Q: What does r2SCAN give for MgVSe2 in R-3m?
A: The bulk modulus B_0 is 74 GPa.

Q: What does r2SCAN give for rhombohedral Pd3S2(10-14) surface in R32?
A: The WF is 5.4 eV.

Q: What does PBEsol+DMFT at 600 K with a fixed double counting, paramagnetic give for monoclinic NiMnTiHfSi2 in P21/m (double counting: fixed, bands: pbesol, kelvin: 600)?
A: The DMFT mass enhancement 1/Z is 2.29, the Sommerfeld coefficient γ per formula unit from DMFT is 31.4 mJ/(mol K²), the maximum persistent local magnetic moment along one axis in the paramagnetic state (DMFT) is 1.47 μ_B and the largest DMFT instantaneous local moment m_inst along the spin quantisation axis is 2.40 μ_B.

Task: estimate the r2SCAN result for Li5BiO in Cmme.
Answer: calculated lowest direct bandgap 0.87 eV